At the r2SCAN level, the (001) surface of Sc3As2S (Immm) (11.3 Å film) shows a density of states within about 0.2 eV of the Fermi level of 0.448 states/eV per atom.
At the r2SCAN+rVV10 level, the (001) facet of orthorhombic perovskite CaRuO3 (film 7.9 angstroms in thickness) shows a density of states within about 0.2 eV of the Fermi level of 0.176 states/eV per atom and a spin polarisation near the Fermi level of -98.81 %.
At the HSE12s level, the (001) facet of Fe5Co6Si (Immm) (film 5.9 angstroms in thickness) shows a density of states within about 0.2 eV of the Fermi level of 0.142 states/eV per atom, a spin polarisation near the Fermi level of 32.65 % and a largest spin moment on one atom of 3.521 μB.
At the PBEsol level, the (10-10) surface of D019 Fe3Ga (P63/mmc) (13.2 Å film) shows a density of states within about 0.2 eV of the Fermi level of 0.950 states/eV per atom, a spin polarisation near the Fermi level of -5.49 % and a largest spin moment on one atom of 2.375 μB.
At the HSE06 level, the (10-10) facet of Sc4RhInGa2 (R-3m) (film 5.5 angstroms in thickness) shows a density of states within about 0.2 eV of the Fermi level of 0.464 states/eV per atom.
According to OFR2, CaRhGa3 (I4mm) has a density of states within about 0.2 eV of the Fermi level of 0.503 states/eV per atom.
At the HSE06 level, the (10-10) facet of LuIrAl (P-62m) (film 17.9 angstroms in thickness) shows a density of states within about 0.2 eV of the Fermi level of 0.509 states/eV per atom.
According to LDA, the (001) facet of Fe2Al3 (I4/mmm) (film 7.1 angstroms in thickness) has a density of states within about 0.2 eV of the Fermi level of 0.782 states/eV per atom and a largest spin moment on one atom of 0.000 μB.
At the HSE06 level, the (100) facet of Ca2PtAu (P2_1/m) (film 10.8 angstroms in thickness) (remark: doubtful) shows a density of states within about 0.2 eV of the Fermi level of 0.312 states/eV per atom.
According to HSE12s+SOC, CaY2Au3 (P4/mmm) has a density of states within about 0.2 eV of the Fermi level of 0.488 states/eV per atom.
At the r2SCAN+SOC level, the (110) facet of Ru2GeSi (Fm-3m) (film 8.4 angstroms in thickness) (remark: doubtful) shows a density of states within about 0.2 eV of the Fermi level of 0.387 states/eV per atom.
According to r2SCAN+SOC, the (100) facet of ScTa2Ru (Immm) (film 9.5 angstroms in thickness) has a density of states within about 0.2 eV of the Fermi level of 1.011 states/eV per atom.
According to SG4, a (110) thin film of RhPtPd2Ga2 (approximately 7 Å thick, indexed in the ordered unit cell, with In on the outermost Ga sites) has a density of states within about 0.2 eV of the Fermi level of 0.666 states/eV per atom.
According to LDA, the (110) facet of CoPt2Ni (Pmm2) (film 8.6 angstroms in thickness) has a density of states within about 0.2 eV of the Fermi level of 1.315 states/eV per atom, a spin polarisation near the Fermi level of -59.71 % and a largest spin moment on one atom of 1.941 μB.
According to MVS, the (100) facet of MgNiSi (P4/nmm) (film 9.6 angstroms in thickness) has a density of states within about 0.2 eV of the Fermi level of 0.566 states/eV per atom.
According to r2SCAN, the (110) surface of TiTa2NbC4 (P4/mmm) (6.6 Å film) (remark: doubtful) has a density of states within about 0.2 eV of the Fermi level of 0.257 states/eV per atom.
At the r2SCAN level, a (101) thin film of Mg2Pt4Pd2B (roughly 9 Å in thickness, a {111} face of the cubic parent, outermost magnesium substituted with mercury) (remark: doubtful) shows a density of states within about 0.2 eV of the Fermi level of 0.502 states/eV per atom.
According to HSE12s+SOC, La2Sc (R32) has a density of states within about 0.2 eV of the Fermi level of 1.265 states/eV per atom.
At the PBEsol level, the (100) facet of NbW4Mo (C2/m) (film 15.5 angstroms in thickness) shows a density of states within about 0.2 eV of the Fermi level of 0.593 states/eV per atom.
At the PBEsol level, FeCoGaSi (F-43m) shows a density of states within about 0.2 eV of the Fermi level of 0.598 states/eV per atom, a mean Fermi velocity of 2.254 10⁵ m/s, a shear modulus (Hill average) of 95.73 GPa, a Young's modulus (Hill average) of 252.0 GPa, an elastic constant C11 of 333.3 GPa and an elastic constant C12 of 176.2 GPa.
At the HISS level, the (0001) facet of Mn3Ga4 (R-3m) (film 19.5 angstroms in thickness) shows a density of states within about 0.2 eV of the Fermi level of 0.218 states/eV per atom, a spin polarisation near the Fermi level of 13.12 % and a largest spin moment on one atom of 4.059 μB.
According to rVV10, a sheet of ZrCl (P-3m1) (3 layers) has a density of states within about 0.2 eV of the Fermi level of 0.569 states/eV per atom.
At the HSE06 level, AgInSn (F-43m) shows a density of states within about 0.2 eV of the Fermi level of 0.346 states/eV per atom and a mean Fermi velocity of 13.32 10⁵ m/s.
According to r2SCAN+SOC, the (010) facet of Ta11Nb (Cmmm) (film 13.9 angstroms in thickness) has a density of states within about 0.2 eV of the Fermi level of 1.279 states/eV per atom.
At the WC level, the (110) facet of SnPtGe (F-43m) (film 4.4 angstroms in thickness) shows a density of states within about 0.2 eV of the Fermi level of 0.450 states/eV per atom.
According to PBEsol, the (110) surface of MgScCuZn (F-43m) (9.0 Å film) (remark: doubtful) has a density of states within about 0.2 eV of the Fermi level of 0.549 states/eV per atom.
According to BEEF-vdW, the (11-20) facet of CaLa2Ir (R-3m) (film 4.1 angstroms in thickness) has a density of states within about 0.2 eV of the Fermi level of 1.246 states/eV per atom.
According to r2SCAN+rVV10+SOC, the (100) facet of TaNbIn (I4mm) (film 6.9 angstroms in thickness) has a density of states within about 0.2 eV of the Fermi level of 1.010 states/eV per atom.
According to PBEsol, Pd3In (Pm-3m) has a density of states within about 0.2 eV of the Fermi level of 0.826 states/eV per atom and a mean Fermi velocity of 3.515 10⁵ m/s.
According to r2SCAN, the (10-10) facet of Mg4Au3In (R-3m) (film 5.4 angstroms in thickness) (remark: doubtful: the cells may differ in a second way, such as a distortion that only some of them made, so their differences needn't come from the stated change) has a density of states within about 0.2 eV of the Fermi level of 0.384 states/eV per atom.
At the LDA level, the (100) facet of HfNb2B4 (Immm) (film 7.9 angstroms in thickness) shows a density of states within about 0.2 eV of the Fermi level of 0.314 states/eV per atom.
According to rVV10, a free-standing 2D crystal of Mo3VSe7Te (Cm) (number of layers: 2) has a density of states within about 0.2 eV of the Fermi level of 0.522 states/eV per atom.